Simulation summary

We ran r²SCAN+rVV10 on the etch step (*Si)SiCl3 + HCl(g) → *SiH + SiCl4(g) (HCl breaking the last Si-Si back bond; once the site has reacted with 2 Cl2) on Si₀.₅Ge₀.₅(100)-(2×1) with its dimer atoms each bearing one Cl (in-plane supercell area: 1.22 nm2) (remark: not checked against measurements; includes the strain of a crowded layer; one random arrangement of the alloy) and found that its adsorption energy before reaction (negative if bound) is -0.21 eV.
When an extra K atom in organosilicate glass (SiCOH) with one methyl group to three Si (total charge +1, EF halfway between the band edges, sample mean over cells with the metal at each cell's lowest-energy site) is calculated with PBEsol on r²SCAN geometries (remark: not checked against measurements; the glass is a bond-switching model), the solution energy (against bulk K) is -1.74 eV and the solution energy (against a free K atom) is -2.67 eV.
We ran r²SCAN-D4//PBE0-D3(BJ) on the gas-phase reaction TaBr5 + H2S → TaBr4(SH) + HBr (remark: not checked against measurements) and found that its reaction enthalpy at 298 K is 23.1 kJ/mol.
When 2H-MoS₂ (P63/mmc) substitutionally doped with arsenic to 3.7×10²⁰ cm⁻³ (1% of the sulfur sites) (bulk layered material, ordered neutral dopants, lattice constants fixed at pristine r2SCAN+rVV10 values, SOC neglected) is calculated with LAK on r²SCAN+rVV10 geometries (remark: not checked against measurements), the Fermi level below the valence band edge is 0.227 eV and the Fermi level below the conduction band edge is 1.277 eV.